DFT results

Mo<sub>4</sub>S<sub>3</sub>Se<sub>2</sub>Te<sub>3</sub> in #8, neutral Mo vacancy (next to 1 S, 2 Se and 3 Te), 24-atom supercell, referenced to the pure elements | r2SCAN+rVV10 (remark: doubtful: it includes the strain energy of another functional's geometry) | formation energy E<sub>f</sub> 3.80 eV
Sr<sub>3</sub>SeTe<sub>2</sub> in #187, neutral Sr vacancy (next to 3 Se and 3 Te), 24-atom supercell, referenced to the pure elements | r2SCAN | formation energy E<sub>f</sub> 6.37 eV
Mg<sub>3</sub>CTe in #221, neutral C vacancy, 35-atom supercell, referenced to the pure elements | PBEsol | formation energy E<sub>f</sub> 1.43 eV
AgAl in #156, neutral H at an interstitial site, 32-atom supercell, Ag-rich conditions | revTPSS (remark: doubtful: it includes the strain energy of another functional's geometry) | formation energy E<sub>f</sub> 0.89 eV
Al<sub>2</sub>CS in #166, neutral S antisite on the Al site, 28-atom supercell, referenced to the pure elements | PBE (remark: doubtful: it includes the strain energy of another functional's geometry) | formation energy E<sub>f</sub> 3.51 eV
B20 cobalt monosilicide in #198, neutral H at an interstitial site, 32-atom supercell, Si-rich conditions | PBE (remark: doubtful: it includes the strain energy of another functional's geometry) | formation energy E<sub>f</sub> 1.06 eV
NiIn<sub>2</sub> in #225, neutral In vacancy, 24-atom supercell, Ni-rich conditions | optB88-vdW (remark: doubtful: it includes the strain energy of another functional's geometry) | formation energy E<sub>f</sub> 1.34 eV
W<sub>3</sub>MoO<sub>12</sub> in #75, neutral H at an interstitial site, 32-atom supercell, referenced to the pure elements | PBE (remark: doubtful: it includes the strain energy of another functional's geometry) | formation energy E<sub>f</sub> 2.26 eV